Simulation summary

| formula | space group | case | method | remark | result |
|---|---|---|---|---|---|
| Nb2RuAg3 | No. 194 | - | HSE06 | without LO-TO splitting | highest Γ-point phonon frequency 350 cm-1 |
| RhNi3Al4 | P4/mmm | - | HSE06 | without LO-TO splitting | highest Γ-point phonon frequency 400 cm-1 |
| U4Ir4TlIn | No. 83 | - | HSE06 | - | electronic DOS in a window of about ±0.2 eV centered on the Fermi energy 0.614 states/eV per atom; spin polarisation near the Fermi level 22.48 %; maximum local spin moment 1.886 μB |
| Sc5Ag4Tl | No. 123 | - | PET-OMat-S (machine-learned potential) | - | softest optical mode frequency at q = 0 (negative if unstable) 41.86 cm-1 |
| CsKNa2Mg4P4 | No. 107 | - | r2SCAN | - | electron effective mass m* 0.24 m_0 |
| Cs4CdZnGe2 | C2/m | - | HSE06 | - | calculated direct band gap 0.826 eV |
| MgTaNi2 | No. 123 | - | HSE06 | - | calculated band gap 0.00 eV |
| Pd7Ni2Sn2Sb | No. 164 | 12 GPa | SCAN | - | calculated band gap 0.00 eV |
| Ni4SnSb | No. 99 | +4.5% [001]/[110] shear strain | HSE06 | - | calculated band gap 0.00 eV |
| MgWSe4 | No. 13 | - | r2SCAN | - | electronic DOS in a window of about ±0.4 eV centered on the Fermi energy 0.228 states/eV per atom |
| Zr2Co2Li | No. 71 | ε_[010] = -2%, uniaxial | PET-OMat-S (machine-learned potential) | - | V/N 15.6 A^3/atom |
| Cu2MoCl6 | R-3 | +0.75% biaxial strain in the (0001) plane | rev-vdW-DF2 | - | V/N 21.8 A^3/atom |
| C4H4I2ZnN2 | No. 74 | - | TASK | - | harmonic mean of the directional hole effective masses 0.754 m_0 |
| Ba2AgGa2O6 | No. 12 | - | SevenNet-l3i5 (machine-learned potential) | without LO-TO splitting | highest Γ-point phonon frequency 628 cm-1 |
| Ti2V3Cu | No. 166 | - | LDA | - | V/N 13.6 A^3/atom |
| C7H8Se | No. 4 | - | DD-PBE0 | - | calculated band gap 5.62 eV |
| 1T-HfS2 | P-3m1 | +1% uniaxial strain along [0001] | vdW-DF-C09 | - | calculated direct band gap 1.714 eV |
| CuAl5 | No. 164 | - | MS0 | - | electronic DOS in a window of about ±0.2 eV centered on the Fermi energy 0.403 states/eV per atom |
| Ni5PbSi | No. 123 | - | TM | - | V/N 12.7 A^3/atom |
| TaNb2Ni2Al7 | No. 8 | under biaxial strain of +2% in the (100) plane | r2SCAN | - | calculated band gap 0.00 eV |
| MgPt4PdSb | No. 123 | - | PET-MAD-S 1.6 (machine-learned potential) | - | E_f -0.52 eV atom⁻¹ |
| Pt3CuAl3 | R3m | - | r2SCAN | - | V/N 14.7 A^3/atom |
| NiO | - | nanosheet, at the lattice parameters of SnO | PBEsol | doubtful | electronic DOS in a window of about ±0.2 eV centered on the Fermi energy 1.060 states/eV per atom; maximum local spin moment 0.562 μB |
| C18H10Cl2N2O4 | No. 14 | 2 GPa | PET-MAD-S 1.6+D3(BJ) (machine-learned potential) | without LO-TO splitting | highest Γ-point phonon frequency 3255 cm-1 |
| Ag2FeCuAs2O8 | P-4 | - | HSE06 | doubtful: it relaxed to a cell whose proportions differ from the given one's by over 8% | magnetization M 0.36 μB per atom |
| Fe3Ni | No. 10 | - | PBEsol | - | electronic DOS in a window of about ±0.2 eV centered on the Fermi energy 1.022 states/eV per atom; mean carrier speed at the Fermi energy 2.681 10⁵ m/s; spin polarisation near the Fermi level -36.29 %; maximum local spin moment 2.470 μB |
| Ti2NiAl3 | No. 166 | at the lattice parameters of Hf2NiAl3 | PBEsol+SOC | - | calculated band gap 0.00 eV |
| HfNiGa | No. 189 | ε_[0001] = +3%, uniaxial | MACE-MPA-0 (machine-learned potential) | - | V/N 15.6 A^3/atom |
| NbNi2 | No. 227 | - | PBEsol | - | isotropic Poisson ratio (VRH) 0.315; isotropic aggregate VP 6.248 km s⁻¹; polycrystalline transverse sound velocity 3.246 km s⁻¹; Debye temperature (elastic) 465.9 K |
| Ba4Pb3O10 | No. 139 | - | SevenNet-0 (machine-learned potential) | - | V/N 17.4 A^3/atom |
| SiPd2 | I4/mmm | - | SCAN+rVV10 | - | electronic DOS in a window of about ±0.2 eV centered on the Fermi energy 0.326 states/eV per atom |
| CoNi5 | No. 65 | - | PET-OMat-S (machine-learned potential) | - | V/N 10.8 A^3/atom |